Formula, Space group, Case, Method, Remark, Result
zinc-blende Si0.5Ge0.5, -, "P replacing Ge, substituted fraction x = 1/16", PBE, -, lattice parameter a 5.575 Å; mean dopant–neighbour distance over the 4 closest atoms 2.360 Å; ΔV/V (per-atom volumes) -1.200 %
AlInO3, P6_3/mmc, "Ti replacing Al, substituted fraction x = 1/8", HSE06, -, calculated widest band gap in the vicinity of the Fermi level 3.822 eV; calculated electronic gap between occupied and empty levels 0.000 eV
TaVF, Cm, -, LDA, -, electronic DOS in a window of about ±0.2 eV centered on the Fermi energy 0.519 states/eV per atom; mean magnitude of the group velocity on the Fermi surface 3.700 10⁵ m/s; Voigt–Reuss–Hill shear modulus 67.74 GPa; Young's modulus E in the Hill approximation 179.3 GPa; Poisson's ratio from the Hill-averaged bulk and shear moduli 0.324; longitudinal sound speed in the polycrystalline material 4.913 km s⁻¹
Mo3N7W4, P-6m2, "Nb replacing Mo (site 2 of 2), 11.1% Nb doping", BLYP, -, electronic DOS in a window of about ±0.4 eV centered on the Fermi energy 0.545 states/eV per atom
CoNiSi4, C2/m, -, PBEsol, -, average volume per atom 12.6 Å³ per atom
MgBeZn2S4, R3m, "neutral Mg vacancy, 32-atom cell", PBEsol, -, average nearest-neighbor outward relaxation at the defect site -0.119 Å; greatest distance moved by any host atom 0.181 Å
LiNaNbO6Ta, R3, -, PBE, -, calculated band gap 3.18 eV
vacancy-ordered double perovskite Cs2HfI6, -, "neutral vacant Cs site, 36-atom supercell", revPBE, doubtful, net spin magnetic moment per cell 0.926 μB
GaAlSbAs, I212121, -, WC, doubtful: it includes the strain energy of another functional's geometry, formation energy referenced to the P-4m2 phases of GaAlSb2 and GaAlAs2 14.37 meV per atom
O3S3W2, Fmmm, -, WC, -, electronic DOS in a window of about ±0.4 eV centered on the Fermi energy 0.315 states/eV per atom
MnSn2 (101) surface, I4/mcm, 6.2 Å thick film, LDA, -, electronic DOS in a window of about ±0.2 eV centered on the Fermi energy 0.834 states/eV per atom; spin polarization near E_F -28.91 %; highest spin moment of any atom 2.512 μB
Hf2SSe2Te, Pm, "sheet, 4 layers", rev-vdW-DF2, doubtful, WF 5.04 eV